First-principles data

Compound	System	Functional	Remark	Initial-state ΔBE(O 1s) vs. the O mean in the defect-free film [eV]	O 1s BE shift (initial state only, same atom, defective minus pristine) [eV]
amorphous mixed oxide of indium, gallium and zinc in the atomic proportions 3:2:1	O atom (bonded to 1 Ga and 2 Zn; 3.10 Å from the defect) at an O vacancy (charge +2; the missing O was bonded to 1 Ga and 3 Zn; nearest metals Zn at 2.4 Å, Zn at 2.5 Å, Zn at 2.6 Å, Ga at 2.7 Å and In at 3.1 Å)	DFT (r2SCAN)	not checked against measurements; a learned potential made the glass; without the cell's charged background, about 0.2 eV higher per unit of positive charge; with the core hole its sign may differ	0.04	0.32
amorphous Ga-Zn-O with Ga:Zn = 5:1	O atom (bonded to 3 Ga; 2.50 Å from the defect) at an O vacancy (charge +2; the missing O was bonded to 3 Ga; nearest metals Ga at 1.8 Å, Ga at 2.0 Å, Ga at 2.4 Å, Ga at 3.2 Å and Ga at 3.2 Å)	DFT (r2SCAN)	not checked against measurements; a learned potential made the glass; without the cell's charged background, about 0.2 eV higher per unit of positive charge; with the core hole its sign may differ	0.19	0.40
amorphous mixed oxide of indium, gallium and zinc in the atomic proportions 5:1:3	O atom (bonded to 2 In and 1 Zn; 3.19 Å from the defect) at an O vacancy holding one H (charge +1; as H on metal; the missing O was bonded to 2 In and 2 Zn; nearest metals Zn at 1.8 Å, In at 2.2 Å, In at 2.2 Å, Zn at 2.9 Å and Zn at 3.5 Å)	DFT (r2SCAN)	not checked against measurements; a learned potential made the glass; without the cell's charged background, about 0.2 eV higher per unit of positive charge; with the core hole its sign may differ	-0.14	-0.03
low-density amorphous InGaZnO4 (5.24 g/cm³)	O atom (bonded to 2 In and 2 Zn; 3.10 Å from the defect) at an O vacancy with one H 2.3 Å away (charge +1; as H on metal; the missing O was bonded to 1 In, 1 Ga and 1 Zn; the metals nearest to the vacant site are In at 2.1 Å, Zn at 2.4 Å, Ga at 3.3 Å, In at 3.5 Å and Zn at 3.7 Å)	DFT (r2SCAN)	not checked against measurements; a learned potential made the glass; includes a lasting rearrangement of the glass; without the cell's charged background, about 0.2 eV higher per unit of positive charge; with the core hole its sign may differ	0.16	-0.08
amorphous In-Ga-O with In:Ga = 3:1	O atom (bonded to 4 In; 3.48 Å from the defect) at an O vacancy holding one H (charge -1; as H on metal; the missing O was bonded to 4 In; nearest metals In at 2.0 Å, In at 2.3 Å, In at 2.3 Å, In at 2.3 Å and In at 3.6 Å)	DFT (r2SCAN)	not checked against measurements; a learned potential made the glass; it may ionize in a larger cell; metals trap two of the electrons, and in HSE06 such forms are almost never as stable as charge +1; without the cell's charged background, about 0.2 eV higher per unit of positive charge; with the core hole its sign may differ	-0.04	0.07
amorphous mixed oxide of indium, gallium and zinc in the atomic proportions 2:3:1	O atom (bonded to 2 Ga and 1 Zn; 3.09 Å from the defect) at an O vacancy (charge +2; the missing O was bonded to 1 In and 2 Ga; nearest metals Ga at 2.0 Å, In at 2.0 Å, Ga at 3.0 Å, Ga at 3.1 Å and Ga at 3.5 Å)	DFT (r2SCAN)	not checked against measurements; a learned potential made the glass; without the cell's charged background, about 0.2 eV higher per unit of positive charge; with the core hole its sign may differ	0.36	0.07
amorphous mixed oxide of indium, gallium and zinc in the atomic proportions 3:1:2	O atom (bonded to 3 In and 1 Zn; 3.32 Å from the defect) at an O vacancy (charge +2; the missing O was bonded to 2 In, 1 Ga and 1 Zn; nearest metals In at 2.0 Å, Ga at 2.1 Å, In at 2.6 Å, Zn at 2.8 Å and Zn at 3.2 Å)	DFT (r2SCAN)	not checked against measurements; a learned potential made the glass; includes a lasting rearrangement of the glass; without the cell's charged background, about 0.2 eV higher per unit of positive charge; with the core hole its sign may differ	0.19	0.03
amorphous In-Zn oxide (In:Zn = 5:1)	O atom (bonded to 3 In; 3.29 Å from the defect) at two interstitial H from a split H2 (charge 0; as one H on metal and a hydroxyl; the metals nearest to either H are In at 1.8 Å, Zn at 2.3 Å, In at 2.6 Å, In at 2.8 Å and In at 3.2 Å)	DFT (r2SCAN)	not checked against measurements; a learned potential made the glass; with the core hole its sign may differ	0.05	0.07
amorphous mixed oxide of indium, gallium and zinc in the atomic proportions 2:1:2	O atom (bonded to 1 In, 1 Ga and 2 Zn; 3.94 Å from the defect) at two interstitial H from a split H2 (charge 0; as one H on metal and a hydroxyl; the metals nearest to either H are Zn at 1.6 Å, In at 2.7 Å, In at 2.8 Å, Zn at 2.8 Å and In at 3.1 Å)	DFT (r2SCAN)	not checked against measurements; a learned potential made the glass; with the core hole its sign may differ	0.00	0.12
amorphous In-Ga-Zn oxide (In:Ga:Zn = 4:1:1)	O atom (bonded to 3 In and 1 Zn; 3.44 Å from the defect) at interstitial H (charge -1; as a hydroxyl; nearest metals In at 2.6 Å, In at 2.7 Å, In at 2.7 Å, In at 3.0 Å and In at 3.1 Å)	DFT (r2SCAN)	not checked against measurements; a learned potential made the glass; it may ionize in a larger cell; metals trap two of the electrons, and in HSE06 such forms are almost never as stable as charge +1; without the cell's charged background, about 0.2 eV higher per unit of positive charge; with the core hole its sign may differ	-0.13	-0.05
amorphous form of In2O3	O atom (bonded to 4 In; 2.78 Å from the defect) at an O vacancy holding one H (charge -1; as H on metal; the missing O was bonded to 4 In; nearest metals In at 1.9 Å, In at 2.2 Å, In at 2.4 Å, In at 2.4 Å and In at 3.4 Å)	DFT (r2SCAN)	not checked against measurements; a learned potential made the glass; it may ionize in a larger cell; metals trap two of the electrons, and in HSE06 such forms are almost never as stable as charge +1; includes a lasting rearrangement of the glass; without the cell's charged background, about 0.2 eV higher per unit of positive charge; with the core hole its sign may differ	0.00	0.04
amorphous Ga-Zn oxide (Ga:Zn = 1:1)	O atom (bonded to 1 Ga and 3 Zn; 3.08 Å from the defect) at interstitial H (charge +1; as a hydroxyl; nearest metals Zn at 2.4 Å, Zn at 2.4 Å, Zn at 2.4 Å, Zn at 2.7 Å and Ga at 2.7 Å)	DFT (r2SCAN)	not checked against measurements; a learned potential made the glass; without the cell's charged background, about 0.2 eV higher per unit of positive charge; with the core hole its sign may differ	0.21	-0.05
amorphous In-Zn oxide (In:Zn = 1:1)	O atom (bonded to 2 In and 1 Zn; to 3 In and 1 Zn without the defect; 2.92 Å from the defect) at an O vacancy holding two H (charge +2; as one H on metal and a hydroxyl; the missing O was bonded to 3 In; nearest metals In at 1.9 Å, In at 2.3 Å, In at 2.7 Å, Zn at 3.3 Å and Zn at 3.4 Å)	DFT (r2SCAN)	not checked against measurements; a learned potential made the glass; includes a lasting rearrangement of the glass; without the cell's charged background, about 0.2 eV higher per unit of positive charge; with the core hole its sign may differ	-0.16	-0.62
amorphous In-Zn-O with In:Zn = 2:1	O atom (bonded to 3 In and 1 Zn; 3.89 Å from the defect) at interstitial H (charge -1; as H on metal; nearest metals In at 1.8 Å, In at 1.9 Å, Zn at 2.9 Å, In at 3.0 Å and In at 3.2 Å)	DFT (r2SCAN)	not checked against measurements; a learned potential made the glass; usually not the lowest form at this charge; without the cell's charged background, about 0.2 eV higher per unit of positive charge; with the core hole its sign may differ	0.09	0.09
amorphous Ga-Zn-O with Ga:Zn = 1:2	O atom (of a hydroxyl; neighbours Ga at 1.94 Å (which has 4 O), Zn at 2.04 Å (4 O), Zn at 2.18 Å (2 O); H at 1.005 Å; 1.01 Å from the defect) at interstitial H (charge -1; as a hydroxyl; nearest metals Ga at 2.5 Å, Zn at 2.6 Å, Zn at 2.7 Å, Zn at 2.8 Å and Ga at 2.8 Å)	DFT (r2SCAN)	not checked against measurements; a learned potential made the glass; metals trap two of the electrons, and in HSE06 such forms are almost never as stable as charge +1; without the cell's charged background, about 0.2 eV higher per unit of positive charge; with the core hole its sign may differ	1.15	1.55
amorphous In-Ga-Zn oxide (In:Ga:Zn = 1:1:2)	O atom (bonded to 2 Ga and 2 Zn; to 2 Ga and 1 Zn without the defect; 3.34 Å from the defect) at an O vacancy (charge 0; the missing O was bonded to 1 Ga and 2 Zn; nearest metals Zn at 1.6 Å, Ga at 1.6 Å, Zn at 2.1 Å, Zn at 3.3 Å and Ga at 3.3 Å)	DFT (r2SCAN)	not checked against measurements; a learned potential made the glass; includes a lasting rearrangement of the glass; with the core hole its sign may differ	0.34	0.01
amorphous In-Ga-O with In:Ga = 1:5	O atom (bonded to 1 In and 2 Ga; 3.19 Å from the defect) at an O vacancy holding one H (charge -1; as H on metal; the missing O was bonded to 1 In and 2 Ga; nearest metals Ga at 1.4 Å, Ga at 1.6 Å, In at 2.4 Å, Ga at 2.8 Å and Ga at 3.4 Å)	DFT (r2SCAN)	not checked against measurements; a learned potential made the glass; metals trap two of the electrons, and in HSE06 such forms are almost never as stable as charge +1; without the cell's charged background, about 0.2 eV higher per unit of positive charge; with the core hole its sign may differ	0.14	0.17
amorphous In-Ga-O with In:Ga = 1:2	O atom (bonded to 1 In and 2 Ga; 3.25 Å from the defect) at an O vacancy (charge 0; the missing O was bonded to 1 In and 2 Ga; nearest metals In at 1.7 Å, Ga at 1.8 Å, Ga at 2.8 Å, Ga at 3.1 Å and In at 3.3 Å)	DFT (r2SCAN)	not checked against measurements; a learned potential made the glass; includes a lasting rearrangement of the glass; with the core hole its sign may differ	-0.21	-0.15
amorphous In-Ga-Zn oxide (In:Ga:Zn = 10:1:1)	O atom (bonded to 3 In and 1 Zn; 3.45 Å from the defect) at an O vacancy holding one H (charge +1; as H on metal; the missing O was bonded to 2 In and 1 Ga; nearest metals In at 1.8 Å, In at 2.2 Å, Ga at 2.8 Å, In at 3.2 Å and In at 3.6 Å)	DFT (r2SCAN)	not checked against measurements; a learned potential made the glass; without the cell's charged background, about 0.2 eV higher per unit of positive charge; with the core hole its sign may differ	-0.15	0.11
amorphous mixed oxide of indium, gallium and zinc in the atomic proportions 4:2:3	O atom (bonded to 3 In and 1 Ga; 3.38 Å from the defect) at an O vacancy holding one H (charge -1; as H on metal; the missing O was bonded to 1 In, 1 Ga and 2 Zn; nearest metals Zn at 1.6 Å, Ga at 1.7 Å, Zn at 2.0 Å, In at 2.6 Å and Zn at 3.2 Å)	DFT (r2SCAN)	not checked against measurements; a learned potential made the glass; it may ionize in a larger cell; metals trap two of the electrons, and in HSE06 such forms are almost never as stable as charge +1; without the cell's charged background, about 0.2 eV higher per unit of positive charge; with the core hole its sign may differ	0.32	0.00
amorphous In-Zn-O with In:Zn = 1:2	O atom (bonded to 3 In and 1 Zn; to 2 In and 2 Zn without the defect; 3.05 Å from the defect) at an O vacancy holding one H (charge -1; as H on metal; the missing O was bonded to 1 In and 3 Zn; nearest metals Zn at 1.9 Å, Zn at 2.1 Å, In at 2.3 Å, Zn at 2.4 Å and Zn at 2.8 Å)	DFT (r2SCAN)	not checked against measurements; a learned potential made the glass; it may ionize in a larger cell; metals trap two of the electrons, and in HSE06 such forms are almost never as stable as charge +1; without the cell's charged background, about 0.2 eV higher per unit of positive charge; with the core hole its sign may differ	-0.75	-0.25
amorphous Ga-Zn oxide (Ga:Zn = 1:5)	O atom (neighbours Ga at 1.81 Å (which has 3 O), Zn at 1.93 Å (4 O), Zn at 1.98 Å (4 O); 2.87 Å from the defect) at an O vacancy holding one H (charge +1; as H on metal; the missing O was bonded to 1 Ga and 3 Zn; nearest metals Zn at 1.9 Å, Ga at 2.0 Å, Zn at 2.0 Å, Zn at 2.4 Å and Zn at 3.1 Å)	DFT (r2SCAN)	not checked against measurements; a learned potential made the glass; without the cell's charged background, about 0.2 eV higher per unit of positive charge; with the core hole its sign may differ	-0.64	-1.24
amorphous form of Ga2O3	O atom (bonded to 3 Ga; 2.86 Å from the defect) at an O vacancy holding one H (charge -1; as H on metal; the missing O was bonded to 3 Ga; nearest metals Ga at 1.4 Å, Ga at 1.5 Å, Ga at 2.6 Å, Ga at 2.8 Å and Ga at 3.4 Å)	DFT (r2SCAN)	not checked against measurements; a learned potential made the glass; the structure isn't a minimum in HSE06; metals trap two of the electrons; without the cell's charged background, about 0.2 eV higher per unit of positive charge; with the core hole its sign may differ	-0.40	-0.61
amorphous In-Zn-O with In:Zn = 1:5	O atom (bonded to 4 Zn; 3.89 Å from the defect) at an O vacancy (charge 0; the missing O was bonded to 2 In and 2 Zn; nearest metals Zn at 1.7 Å, In at 1.9 Å, In at 2.3 Å, Zn at 2.3 Å and Zn at 2.9 Å)	DFT (r2SCAN)	not checked against measurements; a learned potential made the glass; it may ionize in a larger cell; with the core hole its sign may differ	0.10	0.04